| formula | symmetry | method | remark | magnetic moment per atom [μ_B/atom] |
|---|---|---|---|---|
| monoclinic LaSbO4 | P21/c | HSE06 | - | 0.00 |
| Ba2HfSi2O8 | P-3 | r2SCAN | - | 0.00 |
| cubic Ba6Sn2NH | Fm-3m | r2SCAN | - | 0.00 |
| rhombohedral GaS | R-3m | HSE06+D3 | - | 0.00 |
| tetragonal ZnBeO2 | P-4m2 | r2SCAN | - | 0.00 |
| monoclinic Ca2CuNi2V3O12 | P21/c | r²SCAN+U | - | 0.00 |
| trigonal CrSiS3 | P-31m | r²SCAN+rVV10 | - | 0.00 |
| tetragonal YPaO4 | P4/mmm | HSE06 | - | 0.00 |
| LaI2 | I4/mmm | rev-vdW-DF2 | - | 0.00 |
| orthorhombic Sc3BiSb2 | Immm | r2SCAN | - | 0.00 |
| rhombohedral Ti3Be7Si2 | R3m | r2SCAN | - | 0.00 |
| NH4CuSO3 | R-3 | r²SCAN+U | - | 0.00 |
| NaCl-type BaS | - | r2SCAN | - | 0.00 |
| rhombohedral Pr2Zn4AsSe3S2 | R3m | PBEsol | 4f moments left out | 0.00 |
| tetragonal SrThP2 | I41/amd | r²SCAN+rVV10 | - | 0.00 |
| Cs2MnO4 | Pnma | r²SCAN+U | the magnetic order is undecided | 0.14 |
| trigonal ordered Ga0.25Al0.75Se | P3m1 | HSE06 | - | 0.00 |
| cubic Ba2InAsO6 | Fm-3m | r2SCAN | - | 0.00 |
| monoclinic Se11S | P2 | r²SCAN+rVV10 | - | 0.00 |
| monoclinic Al2TiV2O10 | P21/m | r²SCAN+U | - | 0.00 |
| CdZnGe2P4 | I-4 | HSE06+D3 | - | 0.00 |
| orthorhombic GaP2 | Cmc21 | r2SCAN | - | 0.00 |
| Mg3BeTe4 | P-43m | r²SCAN+rVV10 | - | 0.00 |
| cubic CuBe4Al | F-43m | r2SCAN | - | 0.00 |
| hexagonal La2Y | P63/mmc | PBEsol | - | 0.00 |
| trigonal LiMgTiF6 | P312 | r2SCAN | the magnetic order is undecided | 0.11 |
| orthorhombic AgMnVO5 | Pbam | r²SCAN+U | - | 0.00 |
| orthorhombic CsMgGaTe3 | Cmcm | optB86b-vdW | - | 0.00 |
| hexagonal Re4Co3Ru | P-6m2 | r2SCAN | - | 0.00 |
| GaSbSe | P2/m | r²SCAN+rVV10 | - | 0.00 |
| orthorhombic Y2HfO5 | Cmcm | r2SCAN | - | 0.00 |
| Rb2Pd | Fm-3m | r2SCAN | - | 0.00 |